Relaxed structures from a DFT study of these cases:
- a 2-atom Au cluster on hydroxylated monoclinic HfO2(-111), with 2.3 terminal OH and 2.3 bridging OH per nm²
- a single Au adatom on hydroxylated monoclinic HfO2(-111), with 2.3 terminal OH and 2.3 bridging OH per nm²
- a 3-atom Au cluster on hydroxylated monoclinic HfO2(-111), with 2.3 terminal OH and 2.3 bridging OH per nm²
- a 4-atom Au cluster on hydroxylated monoclinic HfO2(-111), with 2.3 terminal OH and 2.3 bridging OH per nm²
- a 5-atom Au cluster on hydroxylated monoclinic HfO2(-111), with 2.3 terminal OH and 2.3 bridging OH per nm²
- a 6-atom Au cluster on hydroxylated monoclinic HfO2(-111), with 2.3 terminal OH and 2.3 bridging OH per nm²

They can include metastable forms and reference structures, such as a clean host or a free molecule. Learned potentials proposed many of the starting structures, and made any amorphous part.

A slab (Au4H12Hf36O78), relaxed in PBEsol with the first 45 atoms held:
130
Lattice="11.8704 0 0 -4.9449 11.0328 0 0 0 29.8" pbc="T T F"
H 5.752 0.768 2.002
H 0.146 4.445 2.002
H 6.412 8.123 2.002
O 6.536 0.736 2.554
O 0.931 4.414 2.554
O 7.197 8.091 2.554
H 7.313 2.318 2.788
H 1.708 5.995 2.788
H -3.897 9.673 2.788
O 7.826 3.063 3.194
O 2.221 6.74 3.194
O -3.384 10.418 3.194
O 10.59 0.437 3.717
O 4.985 4.115 3.717
O -0.62 7.792 3.717
O 4.18 0.523 3.891
O -1.425 4.201 3.891
O 4.84 7.878 3.891
O 1.743 1.993 4.308
Hf 9.5 2.306 4.263
O 8.008 5.67 4.308
Hf 3.895 5.984 4.263
O 2.403 9.348 4.308
Hf -1.71 9.662 4.263
Hf 6.26 0.164 4.484
O 8.253 0.694 4.527
Hf 3.756 2.563 4.467
Hf 0.655 3.842 4.484
O 2.648 4.372 4.527
Hf -1.849 6.241 4.467
Hf 6.92 7.519 4.484
O -2.957 8.05 4.527
Hf 4.416 9.918 4.467
Hf 0.508 0.409 4.787
Hf 6.773 4.087 4.787
Hf 1.168 7.764 4.787
O 5.818 2.115 5.187
O 0.212 5.793 5.187
O 6.478 9.47 5.187
O -0.556 2.245 5.378
O 5.71 5.923 5.378
O 0.105 9.6 5.378
O 8.502 3.201 5.728
O 2.897 6.879 5.728
O -2.708 10.556 5.728
O 3.711 2.798 6.431
O -1.897 6.471 6.434
O 4.372 10.146 6.431
O 6.624 0.158 6.777
O 1.01 3.845 6.803
O 7.289 7.517 6.797
O 0.209 0.308 6.948
O 6.469 3.975 6.942
O 0.866 7.657 6.94
Hf 5.497 1.973 7.28
Hf -0.126 5.662 7.301
Hf 6.16 9.332 7.28
O 4.207 0.418 7.529
Hf 6.001 5.97 7.542
O 4.88 7.768 7.545
Hf 0.395 9.648 7.534
Hf -0.269 2.307 7.594
O -1.397 4.088 7.566
O 9.637 1.675 7.722
O 4.033 5.358 7.714
Hf 2.91 7.181 7.739
O -1.574 9.047 7.736
Hf -2.706 10.87 7.743
Hf 8.512 3.486 7.76
Hf 8.361 0.12 7.989
Hf 2.757 3.798 7.992
Hf -2.833 7.476 8.013
O 1.763 1.818 8.34
O 8.017 5.471 8.342
O 2.435 9.156 8.327
O 7.229 1.941 8.519
O 1.639 5.641 8.521
O -3.979 9.323 8.533
O 4.532 2.927 8.857
O -1.093 6.602 8.867
O 5.196 10.287 8.851
O 0.469 10.108 9.524
O -0.23 2.678 9.623
O 5.997 6.322 9.574
O 8.833 3.517 9.916
O 3.27 7.23 9.885
O -2.395 10.945 9.89
O 2.441 3.697 10.094
O -3.201 7.374 10.097
O 3.08 11.017 10.084
Hf 1.47 1.718 10.491
Hf 7.731 5.352 10.455
Hf 2.165 9.073 10.462
Hf 2.031 5.683 10.729
O 0.891 7.511 10.656
Hf 7.665 1.945 10.8
Hf 4.509 3.21 10.806
Hf -3.581 9.33 10.756
Hf 5.165 10.562 10.799
O 0.261 0.099 10.946
O 6.51 3.776 10.906
Hf -1.099 6.931 10.863
O 5.668 1.417 10.972
O 0.092 5.112 10.995
O 6.316 8.752 10.974
Hf -0.587 10.874 11.002
Hf 5.009 7.158 11.079
O 9.732 1.506 11.245
Hf -1.278 3.537 11.199
O -1.527 8.992 11.24
O 4.072 5.208 11.386
O -2.351 5.372 11.385
O 3.932 9.017 11.544
O 3.268 1.68 11.557
O 0.466 2.65 12.11
O 6.667 6.28 12.122
O 0.973 9.914 12.103
O 2.246 6.434 12.721
H 7.268 6.839 12.653
H 0.691 9.169 12.69
O 7.648 1.503 12.825
O -3.578 9.05 12.871
H 0.424 2.332 13.025
H 6.794 1.4 13.275
H 2.867 5.915 13.261
H 7.476 9.166 13.384
Au 9.035 3.02 13.544
Au 0.344 6.855 13.581
Au -2.023 7.767 13.667
Au -1.609 5.135 14.069

A slab (Au4H12Hf36O78), relaxed in rev-vdW-DF2 with the first 45 atoms held:
130
Lattice="11.8704 0 0 -4.9449 11.0328 0 0 0 29.8" pbc="T T F"
H 5.752 0.768 2.002
H 0.146 4.445 2.002
H 6.412 8.123 2.002
O 6.536 0.736 2.554
O 0.931 4.414 2.554
O 7.197 8.091 2.554
H 7.313 2.318 2.788
H 1.708 5.995 2.788
H -3.897 9.673 2.788
O 7.826 3.063 3.194
O 2.221 6.74 3.194
O -3.384 10.418 3.194
O 10.59 0.437 3.717
O 4.985 4.115 3.717
O -0.62 7.792 3.717
O 4.18 0.523 3.891
O -1.425 4.201 3.891
O 4.84 7.878 3.891
O 1.743 1.993 4.308
Hf 9.5 2.306 4.263
O 8.008 5.67 4.308
Hf 3.895 5.984 4.263
O 2.403 9.348 4.308
Hf -1.71 9.662 4.263
Hf 6.26 0.164 4.484
O 8.253 0.694 4.527
Hf 3.756 2.563 4.467
Hf 0.655 3.842 4.484
O 2.648 4.372 4.527
Hf -1.849 6.241 4.467
Hf 6.92 7.519 4.484
O -2.957 8.05 4.527
Hf 4.416 9.918 4.467
Hf 0.508 0.409 4.787
Hf 6.773 4.087 4.787
Hf 1.168 7.764 4.787
O 5.818 2.115 5.187
O 0.212 5.793 5.187
O 6.478 9.47 5.187
O -0.556 2.245 5.378
O 5.71 5.923 5.378
O 0.105 9.6 5.378
O 8.502 3.201 5.728
O 2.897 6.879 5.728
O -2.708 10.556 5.728
O 3.705 2.792 6.446
O 4.366 10.139 6.445
O -1.903 6.467 6.451
O 6.628 0.155 6.794
O 1.014 3.843 6.818
O 7.292 7.513 6.813
O 0.205 0.303 6.967
O 6.467 3.971 6.961
O 0.861 7.65 6.96
Hf 5.497 1.976 7.303
Hf -0.124 5.663 7.323
Hf 6.16 9.333 7.302
O 4.207 0.416 7.561
Hf -0.269 2.301 7.62
O -1.398 4.086 7.593
Hf 6 5.964 7.57
O 4.88 7.765 7.579
Hf 0.394 9.642 7.561
O 9.636 1.667 7.737
O 4.029 5.349 7.724
O -1.578 9.036 7.749
Hf 8.511 3.481 7.779
Hf 2.907 7.171 7.759
Hf -2.707 10.862 7.762
Hf 8.36 0.108 8.017
Hf 2.754 3.787 8.023
Hf -2.837 7.462 8.045
O 1.764 1.81 8.372
O 8.02 5.465 8.377
O 2.435 9.146 8.359
O 7.225 1.936 8.557
O 1.632 5.633 8.564
O -3.984 9.315 8.57
O 4.538 2.93 8.898
O -1.091 6.591 8.913
O 5.2 10.283 8.891
O 5.987 6.291 9.621
O 0.452 10.07 9.569
O -0.238 2.665 9.665
O 3.271 7.219 9.927
O -2.392 10.935 9.927
O 8.836 3.512 9.957
O 2.435 3.682 10.144
O -3.207 7.36 10.148
O 3.077 11.001 10.126
Hf 1.468 1.711 10.541
Hf 7.732 5.34 10.51
Hf 2.162 9.06 10.513
O 0.888 7.496 10.732
Hf 2.028 5.666 10.797
Hf -3.587 9.322 10.816
Hf 7.657 1.928 10.856
Hf 4.508 3.195 10.863
Hf -1.105 6.914 10.921
Hf 5.158 10.548 10.854
O 0.255 0.094 11.002
O 5.66 1.393 10.986
O 6.514 3.76 10.987
O 6.31 8.733 11.002
O 0.085 5.091 11.059
Hf 5.005 7.14 11.142
Hf -0.597 10.854 11.063
O 9.735 1.499 11.302
Hf -1.285 3.516 11.261
O -1.534 8.97 11.311
O 4.073 5.19 11.45
O -2.361 5.358 11.482
O 3.263 1.662 11.634
O 3.922 9.002 11.625
O 0.471 2.64 12.19
O 6.672 6.271 12.197
O 0.982 9.917 12.177
O 2.231 6.389 12.807
H 7.264 6.812 12.754
H 0.725 9.193 12.793
O 7.64 1.413 12.871
O -3.595 9.12 12.947
H 0.413 2.248 13.076
H 6.801 1.232 13.326
H 2.846 5.877 13.36
H 7.462 9.268 13.456
Au 9.007 2.979 13.655
Au 0.32 6.848 13.71
Au -2.053 7.794 13.807
Au -1.661 5.118 14.224

A slab (Au4H12Hf36O78), relaxed in PBEsol with the first 45 atoms held:
130
Lattice="11.8704 0 0 -4.9449 11.0328 0 0 0 29.8" pbc="T T F"
H 5.752 0.768 2.002
H 0.146 4.445 2.002
H 6.412 8.123 2.002
O 6.536 0.736 2.554
O 0.931 4.414 2.554
O 7.197 8.091 2.554
H 7.313 2.318 2.788
H 1.708 5.995 2.788
H -3.897 9.673 2.788
O 7.826 3.063 3.194
O 2.221 6.74 3.194
O -3.384 10.418 3.194
O 10.59 0.437 3.717
O 4.985 4.115 3.717
O -0.62 7.792 3.717
O 4.18 0.523 3.891
O -1.425 4.201 3.891
O 4.84 7.878 3.891
O 1.743 1.993 4.308
Hf 9.5 2.306 4.263
O 8.008 5.67 4.308
Hf 3.895 5.984 4.263
O 2.403 9.348 4.308
Hf -1.71 9.662 4.263
Hf 6.26 0.164 4.484
O 8.253 0.694 4.527
Hf 3.756 2.563 4.467
Hf 0.655 3.842 4.484
O 2.648 4.372 4.527
Hf -1.849 6.241 4.467
Hf 6.92 7.519 4.484
O -2.957 8.05 4.527
Hf 4.416 9.918 4.467
Hf 0.508 0.409 4.787
Hf 6.773 4.087 4.787
Hf 1.168 7.764 4.787
O 5.818 2.115 5.187
O 0.212 5.793 5.187
O 6.478 9.47 5.187
O -0.556 2.245 5.378
O 5.71 5.923 5.378
O 0.105 9.6 5.378
O 8.502 3.201 5.728
O 2.897 6.879 5.728
O -2.708 10.556 5.728
O 3.707 2.777 6.432
O -1.901 6.467 6.43
O 4.365 10.136 6.434
O 6.616 0.158 6.806
O 1.014 3.828 6.787
O 7.28 7.517 6.785
O 0.205 0.297 6.94
O 6.475 3.976 6.94
O 0.868 7.666 6.944
Hf 5.486 1.978 7.292
Hf -0.109 5.655 7.281
Hf 6.154 9.329 7.286
Hf -0.265 2.282 7.543
Hf 6.001 5.965 7.538
O 4.216 0.413 7.586
O -1.384 4.09 7.567
O 4.875 7.77 7.569
Hf 0.391 9.654 7.599
O 9.625 1.677 7.694
Hf 8.518 3.499 7.736
O 4.033 5.361 7.709
Hf 2.898 7.177 7.748
O -1.577 9.043 7.714
Hf -2.697 10.853 7.76
Hf 8.363 0.112 7.995
Hf 2.763 3.801 7.989
Hf -2.848 7.485 7.99
O 8.043 5.479 8.328
O 1.755 1.796 8.351
O 2.421 9.152 8.361
O 7.24 1.957 8.529
O 1.63 5.638 8.494
O -3.974 9.311 8.522
O -1.071 6.654 8.831
O 4.537 2.946 8.854
O 5.196 10.314 8.851
O 6.035 6.327 9.547
O -0.293 2.574 9.569
O 0.418 10.002 9.636
O 8.854 3.545 9.889
O 3.21 7.212 9.914
O -2.384 10.888 9.941
O 2.428 3.692 10.056
O -3.204 7.334 10.09
O 3.089 11.028 10.099
Hf 1.452 1.693 10.49
Hf 7.775 5.38 10.456
Hf 2.122 9.038 10.504
Hf 7.637 1.983 10.72
O 6.5 3.823 10.745
Hf 4.506 3.25 10.822
O 0.01 5.055 10.764
Hf 2 5.6 10.805
Hf -1.101 6.872 10.787
O 6.299 8.738 10.835
Hf -3.574 9.314 10.794
Hf 5.16 10.546 10.808
O 0.236 0.099 10.946
O 5.681 1.429 10.993
Hf 5.008 7.166 11.015
O 0.922 7.426 11.005
Hf -1.244 3.476 11.067
Hf -0.625 10.892 11.2
O -1.511 8.845 11.26
O 9.648 1.521 11.393
O 3.257 1.73 11.438
O 4.076 5.269 11.39
O -2.331 5.34 11.56
O 3.926 9.011 11.564
O 0.425 2.714 12.092
O 6.629 6.274 12.125
O 1.114 9.994 12.116
H 0.971 3.499 12.471
O 1.744 4.897 12.708
H 6.355 5.534 12.714
O 7.774 2.646 12.753
O -3.798 9.061 12.853
H 1.029 9.61 13.003
H 2.567 4.727 13.22
H 8.007 8.173 13.245
H 8.409 2.135 13.286
Au -2.223 10.366 13.508
Au 6.028 3.153 13.727
Au 4.041 1.353 14.159
Au 3.963 3.896 14.954

A slab (Au4H12Hf36O78), relaxed in rev-vdW-DF2 with the first 45 atoms held:
130
Lattice="11.8704 0 0 -4.9449 11.0328 0 0 0 29.8" pbc="T T F"
H 5.752 0.768 2.002
H 0.146 4.445 2.002
H 6.412 8.123 2.002
O 6.536 0.736 2.554
O 0.931 4.414 2.554
O 7.197 8.091 2.554
H 7.313 2.318 2.788
H 1.708 5.995 2.788
H -3.897 9.673 2.788
O 7.826 3.063 3.194
O 2.221 6.74 3.194
O -3.384 10.418 3.194
O 10.59 0.437 3.717
O 4.985 4.115 3.717
O -0.62 7.792 3.717
O 4.18 0.523 3.891
O -1.425 4.201 3.891
O 4.84 7.878 3.891
O 1.743 1.993 4.308
Hf 9.5 2.306 4.263
O 8.008 5.67 4.308
Hf 3.895 5.984 4.263
O 2.403 9.348 4.308
Hf -1.71 9.662 4.263
Hf 6.26 0.164 4.484
O 8.253 0.694 4.527
Hf 3.756 2.563 4.467
Hf 0.655 3.842 4.484
O 2.648 4.372 4.527
Hf -1.849 6.241 4.467
Hf 6.92 7.519 4.484
O -2.957 8.05 4.527
Hf 4.416 9.918 4.467
Hf 0.508 0.409 4.787
Hf 6.773 4.087 4.787
Hf 1.168 7.764 4.787
O 5.818 2.115 5.187
O 0.212 5.793 5.187
O 6.478 9.47 5.187
O -0.556 2.245 5.378
O 5.71 5.923 5.378
O 0.105 9.6 5.378
O 8.502 3.201 5.728
O 2.897 6.879 5.728
O -2.708 10.556 5.728
O 3.701 2.772 6.448
O -1.907 6.461 6.444
O 4.357 10.13 6.45
O 6.62 0.156 6.822
O 1.017 3.822 6.803
O 7.283 7.513 6.8
O 0.203 0.293 6.958
O 6.471 3.969 6.96
O 0.865 7.662 6.962
Hf 5.487 1.979 7.314
Hf -0.108 5.657 7.304
Hf 6.154 9.331 7.308
O 4.215 0.41 7.615
Hf -0.268 2.277 7.572
O -1.385 4.087 7.6
Hf 6 5.96 7.564
O 4.875 7.768 7.602
Hf 0.391 9.648 7.626
O 9.621 1.669 7.704
O 4.031 5.35 7.721
O -1.578 9.034 7.728
Hf 8.515 3.491 7.755
Hf 2.896 7.169 7.768
Hf -2.699 10.846 7.778
Hf 8.361 0.1 8.026
Hf 2.758 3.79 8.022
Hf -2.849 7.473 8.018
O 1.759 1.788 8.386
O 8.045 5.471 8.36
O 2.421 9.145 8.395
O 1.626 5.632 8.529
O 7.234 1.949 8.572
O -3.977 9.305 8.557
O 4.537 2.936 8.898
O -1.064 6.653 8.873
O 5.202 10.316 8.892
O -0.3 2.548 9.615
O 6.021 6.297 9.59
O 0.406 9.982 9.68
O 8.859 3.534 9.927
O 3.212 7.202 9.954
O -2.38 10.877 9.982
O 2.421 3.68 10.11
O -3.204 7.322 10.135
O 3.083 11.012 10.148
Hf 1.456 1.679 10.538
Hf 7.773 5.368 10.505
Hf 2.122 9.03 10.556
Hf 7.632 1.969 10.782
O 6.499 3.809 10.803
O 0.006 5.033 10.802
Hf -1.103 6.859 10.844
Hf 4.502 3.237 10.877
Hf 1.996 5.59 10.876
O 6.293 8.718 10.857
Hf -3.58 9.297 10.852
Hf 5.159 10.533 10.865
O 0.237 0.086 11.014
O 5.676 1.41 11.056
Hf -1.253 3.459 11.128
Hf 5.005 7.148 11.077
O 0.917 7.421 11.064
O -1.513 8.836 11.336
Hf -0.63 10.871 11.262
O 9.647 1.505 11.457
O 3.251 1.717 11.523
O 4.075 5.251 11.46
O -2.337 5.324 11.637
O 3.923 8.995 11.643
O 0.418 2.683 12.172
O 6.646 6.277 12.192
O 1.119 9.988 12.197
H 0.951 3.437 12.58
O 7.765 2.627 12.83
O 1.728 4.964 12.803
H 6.404 5.559 12.818
O -3.818 9.052 12.918
H 1.038 9.553 13.061
H 2.53 4.821 13.349
H 8.012 8.164 13.315
H 8.395 2.126 13.377
Au -2.241 10.403 13.624
Au 6.032 3.2 13.855
Au 3.986 1.419 14.346
Au 4.004 4.012 15.149

A slab (Au5H12Hf36O78, net moment 1 μB), relaxed in r2SCAN+rVV10 with the first 45 atoms held:
131
Lattice="11.8704 0 0 -4.9449 11.0328 0 0 0 29.8" pbc="T T F"
H 5.752 0.768 2.002
H 0.146 4.445 2.002
H 6.412 8.123 2.002
O 6.536 0.736 2.554
O 0.931 4.414 2.554
O 7.197 8.091 2.554
H 7.313 2.318 2.788
H 1.708 5.995 2.788
H -3.897 9.673 2.788
O 7.826 3.063 3.194
O 2.221 6.74 3.194
O -3.384 10.418 3.194
O 10.59 0.437 3.717
O 4.985 4.115 3.717
O -0.62 7.792 3.717
O 4.18 0.523 3.891
O -1.425 4.201 3.891
O 4.84 7.878 3.891
O 1.743 1.993 4.308
Hf 9.5 2.306 4.263
O 8.008 5.67 4.308
Hf 3.895 5.984 4.263
O 2.403 9.348 4.308
Hf -1.71 9.662 4.263
Hf 6.26 0.164 4.484
O 8.253 0.694 4.527
Hf 3.756 2.563 4.467
Hf 0.655 3.842 4.484
O 2.648 4.372 4.527
Hf -1.849 6.241 4.467
Hf 6.92 7.519 4.484
O -2.957 8.05 4.527
Hf 4.416 9.918 4.467
Hf 0.508 0.409 4.787
Hf 6.773 4.087 4.787
Hf 1.168 7.764 4.787
O 5.818 2.115 5.187
O 0.212 5.793 5.187
O 6.478 9.47 5.187
O -0.556 2.245 5.378
O 5.71 5.923 5.378
O 0.105 9.6 5.378
O 8.502 3.201 5.728
O 2.897 6.879 5.728
O -2.708 10.556 5.728
O 3.707 2.773 6.432
O -1.895 6.467 6.43
O 4.36 10.135 6.44
O 6.626 0.155 6.797
O 1.012 3.826 6.784
O 7.267 7.519 6.796
O 0.204 0.299 6.943
O 0.867 7.653 6.946
O 6.469 3.975 6.95
Hf 5.502 1.977 7.288
Hf -0.113 5.659 7.293
Hf 6.139 9.345 7.311
Hf -0.274 2.281 7.545
Hf 0.394 9.643 7.543
O 4.225 0.411 7.571
O -1.387 4.096 7.573
Hf 5.99 5.967 7.572
O 4.875 7.765 7.601
O 9.623 1.687 7.702
Hf 8.513 3.504 7.741
O 4.02 5.342 7.698
O -1.575 9.039 7.701
Hf -2.691 10.854 7.747
Hf 2.913 7.161 7.758
Hf 8.375 0.112 8.02
Hf 2.751 3.778 7.982
Hf -2.851 7.478 7.977
O 1.77 1.79 8.344
O 8.041 5.495 8.32
O 2.418 9.146 8.356
O 7.234 1.958 8.531
O 1.625 5.617 8.517
O -3.969 9.319 8.519
O 4.524 2.923 8.857
O -1.072 6.651 8.851
O 5.188 10.329 8.871
O -0.234 2.636 9.556
O 5.997 6.245 9.598
O 0.398 9.993 9.58
O 8.819 3.569 9.89
O 3.205 7.167 9.92
O -2.371 10.887 9.915
O 8.003 -0.001 10.124
O 2.421 3.658 10.083
O -3.163 7.363 10.084
Hf 1.471 1.699 10.492
Hf 7.746 5.378 10.461
Hf 2.136 9.033 10.479
Hf 7.625 1.988 10.774
Hf 4.499 3.211 10.805
O 0.011 5.097 10.813
Hf 2.001 5.609 10.778
Hf -1.116 6.899 10.81
O 6.289 8.728 10.798
Hf -3.622 9.312 10.771
O 0.255 0.113 10.893
O 6.49 3.8 10.861
O 0.887 7.452 10.929
Hf 5.149 10.569 10.883
O 5.657 1.411 10.989
Hf -1.258 3.503 11.035
Hf 4.994 7.156 11.142
Hf -0.6 10.83 11.068
O 9.711 1.593 11.225
O 4.055 5.188 11.38
O 3.913 8.986 11.442
O -1.594 8.943 11.459
O 3.252 1.661 11.569
O -2.329 5.358 11.551
O 0.39 2.686 12.106
O 6.796 6.328 12.084
O 1.046 9.982 12.102
H 0.894 3.402 12.553
H 7.272 7.005 12.593
O 7.85 2.304 12.832
O 1.764 4.998 12.797
O -3.969 9.016 12.85
H 1.131 9.472 12.927
H 2.628 4.744 13.148
H 7.139 2.639 13.384
H -3.206 9.071 13.434
Au 9.061 0.612 13.608
Au 5.982 9.858 13.657
Au 2.145 7.084 13.776
Au 4.857 7.093 13.971
Au 3.36 9.27 14.358

A slab (Au5H12Hf36O78, net moment 1 μB), relaxed in r2SCAN+rVV10 with the first 45 atoms held:
131
Lattice="11.8704 0 0 -4.9449 11.0328 0 0 0 29.8" pbc="T T F"
H 5.752 0.768 2.002
H 0.146 4.445 2.002
H 6.412 8.123 2.002
O 6.536 0.736 2.554
O 0.931 4.414 2.554
O 7.197 8.091 2.554
H 7.313 2.318 2.788
H 1.708 5.995 2.788
H -3.897 9.673 2.788
O 7.826 3.063 3.194
O 2.221 6.74 3.194
O -3.384 10.418 3.194
O 10.59 0.437 3.717
O 4.985 4.115 3.717
O -0.62 7.792 3.717
O 4.18 0.523 3.891
O -1.425 4.201 3.891
O 4.84 7.878 3.891
O 1.743 1.993 4.308
Hf 9.5 2.306 4.263
O 8.008 5.67 4.308
Hf 3.895 5.984 4.263
O 2.403 9.348 4.308
Hf -1.71 9.662 4.263
Hf 6.26 0.164 4.484
O 8.253 0.694 4.527
Hf 3.756 2.563 4.467
Hf 0.655 3.842 4.484
O 2.648 4.372 4.527
Hf -1.849 6.241 4.467
Hf 6.92 7.519 4.484
O -2.957 8.05 4.527
Hf 4.416 9.918 4.467
Hf 0.508 0.409 4.787
Hf 6.773 4.087 4.787
Hf 1.168 7.764 4.787
O 5.818 2.115 5.187
O 0.212 5.793 5.187
O 6.478 9.47 5.187
O -0.556 2.245 5.378
O 5.71 5.923 5.378
O 0.105 9.6 5.378
O 8.502 3.201 5.728
O 2.897 6.879 5.728
O -2.708 10.556 5.728
O 3.707 2.774 6.429
O -1.899 6.467 6.433
O 4.362 10.139 6.438
O 6.63 0.154 6.794
O 1.013 3.831 6.782
O 7.272 7.517 6.798
O 0.202 0.3 6.942
O 6.47 3.981 6.948
O 0.864 7.651 6.947
Hf 5.505 1.973 7.283
Hf -0.114 5.657 7.294
Hf 6.14 9.345 7.309
Hf -0.272 2.284 7.542
Hf 0.397 9.642 7.541
O 4.224 0.411 7.565
O -1.391 4.098 7.567
Hf 5.991 5.971 7.572
O 4.872 7.767 7.59
O 9.627 1.692 7.707
Hf 8.509 3.511 7.747
O 4.021 5.347 7.696
O -1.573 9.035 7.705
Hf -2.69 10.855 7.746
Hf 2.909 7.165 7.757
Hf 8.378 0.117 8.018
Hf 2.753 3.783 7.979
Hf -2.85 7.474 7.986
O 1.772 1.791 8.337
O 8.028 5.496 8.342
O 2.422 9.148 8.351
O 7.234 1.963 8.527
O 1.621 5.616 8.527
O -3.967 9.317 8.519
O 4.536 2.933 8.842
O -1.073 6.637 8.864
O 5.196 10.326 8.871
O -0.222 2.669 9.548
O 5.992 6.28 9.603
O 0.401 9.996 9.571
O 8.815 3.585 9.897
O 3.21 7.169 9.906
O -2.361 10.895 9.91
O 8.012 0.008 10.114
O 2.427 3.658 10.073
O -3.173 7.363 10.096
Hf 1.48 1.706 10.487
Hf 7.73 5.391 10.492
Hf 2.13 9.035 10.478
Hf 7.635 1.981 10.774
Hf 4.512 3.202 10.787
Hf 2.019 5.609 10.783
Hf -1.111 6.902 10.823
O 6.305 8.734 10.837
Hf -3.605 9.316 10.761
O 0.261 0.121 10.872
O 6.505 3.797 10.9
O 0.027 5.107 10.882
O 0.894 7.449 10.92
Hf 5.161 10.581 10.881
O 5.659 1.41 10.95
Hf -1.253 3.509 11.03
Hf 4.976 7.162 11.132
Hf -0.587 10.835 11.064
O 9.712 1.615 11.216
O 4.1 5.179 11.324
O -1.569 8.939 11.428
O 3.924 9 11.409
O 3.257 1.671 11.574
O -2.347 5.366 11.566
O 0.38 2.659 12.098
O 6.689 6.338 12.137
O 1.063 9.992 12.083
H 0.893 3.372 12.545
H 7.185 6.986 12.66
O 1.883 4.812 12.772
O 7.756 2.056 12.866
O -3.852 9.048 12.854
H 2.702 4.383 13.048
H 1.085 9.529 12.956
H 6.973 2.198 13.406
H -3.056 9.069 13.395
Au 2.699 6.774 13.542
Au 9.111 0.495 13.61
Au 6.191 9.956 13.626
Au 3.794 8.986 14.228
Au 1.263 8.587 14.941

A slab (Au5H12Hf36O78, net moment 1 μB), relaxed in r2SCAN+rVV10 with the first 45 atoms held:
131
Lattice="11.8704 0 0 -4.9449 11.0328 0 0 0 29.8" pbc="T T F"
H 5.752 0.768 2.002
H 0.146 4.445 2.002
H 6.412 8.123 2.002
O 6.536 0.736 2.554
O 0.931 4.414 2.554
O 7.197 8.091 2.554
H 7.313 2.318 2.788
H 1.708 5.995 2.788
H -3.897 9.673 2.788
O 7.826 3.063 3.194
O 2.221 6.74 3.194
O -3.384 10.418 3.194
O 10.59 0.437 3.717
O 4.985 4.115 3.717
O -0.62 7.792 3.717
O 4.18 0.523 3.891
O -1.425 4.201 3.891
O 4.84 7.878 3.891
O 1.743 1.993 4.308
Hf 9.5 2.306 4.263
O 8.008 5.67 4.308
Hf 3.895 5.984 4.263
O 2.403 9.348 4.308
Hf -1.71 9.662 4.263
Hf 6.26 0.164 4.484
O 8.253 0.694 4.527
Hf 3.756 2.563 4.467
Hf 0.655 3.842 4.484
O 2.648 4.372 4.527
Hf -1.849 6.241 4.467
Hf 6.92 7.519 4.484
O -2.957 8.05 4.527
Hf 4.416 9.918 4.467
Hf 0.508 0.409 4.787
Hf 6.773 4.087 4.787
Hf 1.168 7.764 4.787
O 5.818 2.115 5.187
O 0.212 5.793 5.187
O 6.478 9.47 5.187
O -0.556 2.245 5.378
O 5.71 5.923 5.378
O 0.105 9.6 5.378
O 8.502 3.201 5.728
O 2.897 6.879 5.728
O -2.708 10.556 5.728
O 3.707 2.776 6.431
O -1.895 6.469 6.429
O 4.36 10.136 6.439
O 6.629 0.154 6.797
O 1.015 3.827 6.783
O 7.27 7.519 6.796
O 0.203 0.301 6.941
O 6.468 3.977 6.949
O 0.866 7.654 6.945
Hf 5.502 1.974 7.287
Hf -0.113 5.656 7.292
Hf 6.139 9.343 7.31
Hf -0.271 2.282 7.545
Hf 0.396 9.643 7.543
O 4.223 0.411 7.564
O -1.389 4.096 7.564
Hf 5.993 5.968 7.573
O 4.874 7.765 7.596
O 9.627 1.688 7.701
Hf 8.511 3.506 7.74
O 4.022 5.343 7.699
O -1.571 9.039 7.704
Hf -2.693 10.857 7.747
Hf 2.911 7.162 7.758
Hf 8.377 0.117 8.018
Hf 2.753 3.783 7.982
Hf -2.849 7.481 7.976
O 1.772 1.79 8.345
O 8.046 5.494 8.319
O 2.421 9.145 8.357
O 7.232 1.96 8.53
O 1.623 5.618 8.518
O -3.969 9.321 8.516
O 4.527 2.921 8.856
O -1.07 6.646 8.851
O 5.191 10.328 8.869
O -0.23 2.652 9.553
O 5.999 6.25 9.597
O 0.4 10.004 9.578
O 8.827 3.566 9.887
O 3.213 7.165 9.919
O -2.364 10.887 9.914
O 8.009 0.006 10.12
O 2.423 3.664 10.082
O -3.163 7.366 10.081
Hf 1.475 1.7 10.492
Hf 7.751 5.376 10.458
Hf 2.139 9.034 10.476
Hf 7.631 1.988 10.774
Hf 4.504 3.212 10.802
O 0.02 5.102 10.833
Hf 2.009 5.611 10.78
Hf -1.114 6.899 10.809
O 6.296 8.728 10.798
Hf -3.615 9.313 10.771
O 0.257 0.117 10.889
O 6.494 3.802 10.853
O 0.887 7.456 10.907
Hf 5.155 10.569 10.88
O 5.663 1.416 10.998
Hf -1.253 3.505 11.037
Hf 5 7.158 11.142
Hf -0.595 10.834 11.068
O 9.72 1.594 11.227
O 4.066 5.187 11.38
O 3.916 8.989 11.434
O -2.33 5.358 11.549
O -1.586 8.941 11.455
O 3.253 1.665 11.568
O 0.397 2.683 12.103
O 6.802 6.323 12.081
O 1.052 9.98 12.096
H 0.902 3.401 12.548
H 7.28 6.996 12.591
O 7.845 2.313 12.831
O 1.78 4.976 12.8
O -3.963 9.021 12.847
H 1.164 9.497 12.934
H 2.644 4.709 13.141
H 7.13 2.645 13.38
H -3.203 9.076 13.435
Au 9.053 0.607 13.602
Au 2.172 7.052 13.743
Au 5.972 9.855 13.656
Au 4.886 7.148 13.971
Au 3.314 9.272 14.343
